We ran DFT-r2SCAN on Li$_{4}$FeNbSi$_{2}$O$_{9}$(O$_{2}$) (No. 6) and found that its net magnetization is 0.00 μB/atom.
We ran DFT-r2SCAN on Ti$_{6}$Ge$_{5}$ (No. 72) and found that its net magnetization is 0.00 μB/atom.
We ran DFT-r2SCAN on MgTi$_{3}$O$_{6}$ (No. 148) and found that its net magnetization is 0.00 μB/atom.
When Ni$_{3}$InP$_{5}$ (No. 4) is calculated with r2SCAN+rVV10, the net magnetization is 0.00 μB/atom.
We ran DFT-r2SCAN on hafnium dodecaboride (No. 225) and found that its net magnetization is 0.00 μB/atom.
When InAl$_{3}$O$_{6}$ (No. 146) is calculated with DFT-r2SCAN, the net magnetization is 0.00 μB/atom.
When Ba$_{4}$CaGe (No. 129) is calculated with DFT-r2SCAN (remark: the magnetic order is undecided), the net magnetization is 0.04 μB/atom.
We ran r2SCAN+rVV10 on BiScSe$_{3}$ (No. 160) and found that its net magnetization is 0.00 μB/atom.
When ZnGa$_{2}$SiN$_{4}$ (No. 36) is calculated with DFT-r2SCAN, the net magnetization is 0.00 μB/atom.
When Fe$_{3}$IrCd (No. 12) is calculated with DFT-r2SCAN (remark: the magnetic order is undecided), the net magnetization is 1.89 μB/atom.
When MnTa$_{5}$N$_{3}$ (No. 8) is calculated with DFT-r2SCAN, the net magnetization is 0.00 μB/atom.
When Ni$_{2}$TiSiO$_{6}$ (No. 146) is calculated with r2SCAN+U, the net magnetization is 0.00 μB/atom.